Calculated properties

4H-SiC in P63mc, P on Si's site next to interstitial C, 4H polytype, charge 0, Cs symmetry, atom: the defect's P, with 4 C as neighbours | r2SCAN meta-GGA | single-atom (Einstein) wavenumber (stiffest axis, with all other atoms held) 638 cm-1 | single-atom (Einstein) wavenumber (middle axis, with all other atoms held) 504 cm-1 | single-atom (Einstein) wavenumber (softest axis, with all other atoms held) 498 cm-1
elemental silicon, (Al_Si–N_Si) defect complex, charge 0, C3v symmetry, atom: the defect's N, with 3 Si and 1 Al as neighbours | RPBE at r2SCAN's lattice | single-atom (Einstein) wavenumber (stiffest axis, with all other atoms held, 64-site cell, one k-point) 439 cm-1